Computed values

harmonic transition-state theory on r2SCAN+rVV10//rev-vdW-DF2 predicts that CH3OH* decomposition to CH3O* and H* on the (211) face of iridium carrying 1.6 acetylacetonate groups per square nanometer (1.82 nm² cell, acac: acetylacetonate) (remark: the same calculation in rev-vdW-DF2 missed its lab check on clean surfaces' barriers; the layer has a lower arrangement that the search missed; the barrier may be too high, as the path starts above the reactants' lowest state; the search may have missed a lower arrangement of the layer; any barrier to entering the layer is left out) has a log10 of the reactive sticking probability at 300 °C, assuming no blocking by the layer of -0.3.
binary-encounter-Bethe (BEB) theory on G0W0 levels//ωB97X-D3(BJ) gives gaseous RhCl(CO)2 (name: dicarbonylchlororhodium) (remark: not checked against measurements) a Maxwell-averaged electron ionisation rate coefficient ⟨σv⟩ at Te = 2 eV of 4.3e-16 m³/s, a Maxwell-averaged electron ionisation rate coefficient ⟨σv⟩ at Te = 3 eV of 3.3e-15 m³/s, a Maxwell-averaged electron ionisation rate coefficient ⟨σv⟩ at Te = 5 eV of 2e-14 m³/s and a Maxwell-averaged electron ionisation rate coefficient ⟨σv⟩ at Te = 10 eV of 1e-13 m³/s.
LAK on r2SCAN geometries gives a Zn atom (bonded to 4 O; 3.42 Å from the defect) at interstitial H (charge +1; as a hydroxyl; nearest metals Zn at 2.4 Å, Zn at 2.4 Å, Zn at 2.5 Å, In at 2.7 Å and Zn at 2.8 Å) in a-In–Ga–Zn–O with cation ratio In:Ga:Zn = 1:1:2 (remark: such values missed their lab check; a learned potential made the glass; includes a lasting rearrangement of the glass) a ⁶⁷Zn C_Q of -15.9 MHz.
DFT-HSE06 gives a Pt atom occupying a Ti lattice site in rutile (TiO2) (charge +1, spin 1/2, about C1 symmetry, nucleus: O with 2 Ti at 1.94 to 2.02 Å and 1 Pt at 1.97 Å, 2.76 Å from the atom with the most spin) a principal component of A(¹⁷O) with the smallest absolute value of 3.34 MHz, a ¹⁷O principal hyperfine coupling constant (middle by magnitude) of 3.77 MHz, a largest-magnitude principal value of the ¹⁷O hyperfine tensor of -6.92 MHz and a core contribution to the ¹⁷O Fermi contact term of 2.33 MHz.
r2SCAN on HSE06 geometries predicts that Ni in an interstitial position in α-Al2O3 (charge +1, spin 1/2, about Ci symmetry, nucleus: O with 4 Al at 1.87 to 2.04 Å and 1 Ni at 2.13 Å, 2.13 Å from the atom with the most spin, mean of 2 alike) has an oxygen-17 quadrupole coupling constant (QCC) of 1.82 MHz and a net spin within the atom's Voronoi cell of -0.008 electrons.
r2SCAN+rVV10//rev-vdW-DF2 predicts that the elementary step CH2N* → HCN* + H* on the Al-terminated (001) surface of θ-phase CuAl2 at a preadsorbed N coverage of 8.2 nm⁻² (1.46 nm² cell) (remark: the same calculation in rev-vdW-DF2 missed its lab check on clean surfaces' barriers; the layer has a lower arrangement that the search missed; the surface itself rearranges; the layer rearranges into a higher form than its reference, and a lower one may exist; the search may have missed a lower arrangement of the layer; may include a further rebuilding of the surface) has a ΔEa,app (covered − clean), with gas-phase reference states of -0.90 eV.
DFT-HSE06 gives a Sc atom occupying a Ga lattice site paired with a Zn atom occupying a Ga lattice site in wurtzite GaN (P63mc, hexagonal) (charge 0, spin 1/2, about Cs symmetry) a total spin population on the Ga atoms of -0.03 electrons, a total spin population on the N atoms of 0.98 electrons, a total spin population on the Sc atoms of 0.01 electrons and a total spin population on the Zn atoms of 0.04 electrons.
PBEsol + Kubo-Greenwood predicts that atomic site-swapping disorder in OsSi (Pm-3m, cubic) (long-range order parameter 0.75, where 1 is ordered and 0 random, begun with parallel moments, atoms at rest, averaged over directions) (remark: not checked against measurements; the true value may be far higher, owing to localization; run without spin, though such a defect may be magnetic; spin-orbit coupling, which is left out, would probably raise it; the lattice partly rebuilt itself on relaxing; relaxed without spin) has a spin-resolved residual resistivity for spin aligned with the starting magnetization of 600 μΩ·cm and a single-spin-channel residual resistivity ρ0 (spin antiparallel to the initial magnetisation) of 600 μΩ·cm.
HISS predicts that Al on Zn's site next to a vacancy of Ga in InGaZnO4 (P2/m) (with its cations ordered, net spin 1 μB at charge +1 and 0 μB at charge 0) (remark: one charge is never the lowest (negative U)) has a mass-weighted lattice relaxation ΔQ between the +1 and 0 charge states of 3.27 amu^½ Å and a maximum atomic displacement between charge states +1 and 0 of 0.25 Å.
r2SCAN+rVV10 gives the Co_n cluster (n = 5) on a clean wurtzite ZnO(10-10) slab (unreacted with the surface) (remark: this method missed its lab check; rests on an intact structure that is metastable against reacting with the surface) an E_upright/heaped − E_flat of 0.04 eV.
B3LYP-D4/C-PCM predicts that TS1 for Si–O cleavage by HF in the SiO2 cluster model SiF3-OSi(OH)3 in aqueous solution (6 further explicit waters, etchant at 1 mol/L, associative path; at this point: Si-F forms and H transfer) has a Si(central)–O(leaving) bond length of 1.578 Å, an imaginary frequency magnitude of 83 cm⁻¹, a length of the forming Si–F bond of 2.527 Å and a ∠(incoming group···central atom–leaving group) of 80 °.
r2SCAN ΔSCF on r2SCAN+rVV10 geometries gives a surface O atom (bonded to O and 5 La; 3.5 Å below the adsorbate-free surface's top heavy atom) beside reacted ClF3 (split into ClF2 (on La) and F (on La)) on hydroxylated hexagonal La2O3(0001) (10.0 OH/nm²) (coverage 0.83 per nm²) (remark: its lab check passed, but had no case like this; one of several forms of this termination; the surface is metastable, as it has a lower form; the substrate's O line converged slowly; other products may be lower; a little less sure, as it converged slowly) an O 1s BE shift from the substrate signal of 3.06 eV and a core-hole screening contribution to the O 1s BE shift relative to the substrate signal of 0.43 eV.
r2SCAN+rVV10 predicts that a surface O atom (bonded to H and Si, and to Mn of the adsorbate; level with the adsorbate-free surface's top heavy atom) beside the adsorbed product of the step O-H* + Mn(EtCp)2 → O-Mn(EtCp)* + EtCpH on α-cristobalite SiO2(101) slab with single (Q3) silanols at a coverage of 4.9 nm⁻² (coverage 0.61 per nm²) (remark: the product may have lower forms) has an interatomic distance between bonded O and H atoms of 0.96 Å, an interatomic distance between bonded O and Si atoms of 1.65 Å and a distance from surface O to the bonded Mn atom of the adsorbate of 2.36 Å.
ωB97M-V/SMD//B3LYP-D4 gives the second transition state in the aqueous oxidation of the Cd-S bond of Cd(OH)(H2O)2-SH (a cluster model of CdS) by Br2 (3 further explicit waters, etchant at 1 mol/L, multistep oxidation; at this point: Br-Br breaks and 2 H transfers) a Cd-S WBO (bond to leaving group) of 0.21, an intrinsic atomic orbital (IAO) charge on the Cd center of 1.53 e and an IAO charge on the leaving S of -0.36 e.
PBEsol on HSE06 geometries predicts that a Cl atom occupying an O lattice site paired with a Ge atom occupying a Zr lattice site in baddeleyite (ZrO2) (charge 0, spin 1/2, on the O site with 3 Zr at a mean 2.09 Å, about C1 symmetry, nucleus: O with 3 Zr at 2.11 to 2.19 Å, 2.49 Å from the atom with the most spin) (remark: this charge is never the stable one) has an a_iso(¹⁷O) of -25.0 MHz, a ¹⁷O anisotropic HFCC A_aniso (A∥ = A_iso + 2A_aniso) of -5.39 MHz, an oxygen-17 quadrupole coupling constant (QCC) of -0.60 MHz and a net spin within the atom's Voronoi cell of 0.048 electrons.
r2SCAN+rVV10 gives the etch step (*Ge)(*GeH)2GeCl + H2O(g) → (*Ge)(*GeH)GeCl(OH) + *GeH2 (H2O breaking the Ge-Ge chain bond) on H-terminated Ge(110) (one H per surface Ge atom) (1.36 nm² cell) a barrier ZPE correction (referenced to the adsorbed initial state) of -0.11 eV, a ZPE correction to the transition-state energy relative to the separated reactants of -0.07 eV, a ΔE_ZPE of adsorption into the pre-reaction state of 0.04 eV and a ZPE correction to ΔE_rxn (product relative to separated reactants) of 0.01 eV.
RPBE gives O at the Σ5 (210)[001] symmetric tilt grain boundary in fcc Al (one solute atom per 0.89 nm²) (remark: the same calculation in r2SCAN missed its lab check) a solute binding energy at the most stable site relative to an interstitial site in bulk Al, negative if bound of -0.14 eV.
r2SCAN+rVV10 gives a loss peak (mostly the Si-H stretch of SiH bonded to Ge and two Si) in the infrared difference spectrum (after less before, reacting groups only, field normal to the surface, 20 cm-1 line width) of the step BH3(g) → BH2* + H* (at two bonded surface atoms (bare Ge and bare Ge)) on otherwise H-covered Si(110) (1.3 nm² cell) (remark: the product may have lower forms) a harmonic frequency of 2129 cm⁻¹.
DD-RSH-CAM gives Ge on Al's site in CuAu-ordered GaAlAs2 (P-4m2) (an ordered alloy) (remark: a lower state may be missing; a charge may not be stable; this method missed its lab check) a (0/+) charge transition level below the CBM of 0.19 eV and a (-/0) charge transition level below the CBM of 0.03 eV.
rev-vdW-DF2 predicts that H2 adsorbed on Al-terminated γ-TiAl(110) precovered with 17.5 Al per nm² (1.37 nm² cell) (remark: this method missed its lab check on clean surfaces; an adsorbed state may be short-lived) has an E_ads (negative if bound) of -0.04 eV and a change in adsorbate binding energy from the clean surface (positive = weakened, negative = strengthened) of 0.01 eV.
r2SCAN+rVV10 predicts that the etch step *RuCl2 + *Cl → RuCl3(g) (the Ru is an adatom, and takes Cl from the terrace) on RuAl(110) bearing 1.0 Cl per nm² on the terrace (1.00 nm² cell) (remark: r2SCAN+rVV10's magnetism here may be an artefact; the open-shell product is less sure) has a ΔZPE of reaction with the products at infinite separation of -0.04 eV.
rev-vdW-DF2 predicts that MoO2Br2* → MoO2Br* + Br* on Mo(110) already carrying 14.3 × 10¹⁴ Al adatoms/cm² (1.12 nm² cell) has a Mo-Br separation at the saddle point for the dissociating bond of 3.09 Å, a transition-state imaginary-mode wavenumber with immobile slab atoms, sign dropped of 29 cm⁻¹, a net Bader charge of the adsorbate at the transition state of -3.88 e and a change in forward activation energy on including zero-point energy of -0.01 eV.
DD-r2SCAN gives interstitial O in β-Ga2O3 (net spin 1 μB at charge -1 and 0 μB at charge -2, in a metastable form at charge -2) (remark: one charge is never the lowest (negative U)) a (2-/-) charge transition level above the VBM of 3.83 eV and a (2-/-) charge transition level below the CBM of 1.71 eV.
HISS gives substitutional Ga on the Si site near the interface of SiO2 on the polar faces of GaN (5.9 Å into the amorphous SiO2 from interface 1, the Ga face, (0001), of GaN against SiO2, at a site bonded to 4 O) (remark: one site in one model; the same calculation in HSE06 missed its lab check) a Fermi level position above the GaN VBM where the stable charge state changes between 0 and -1 of 0.57 eV.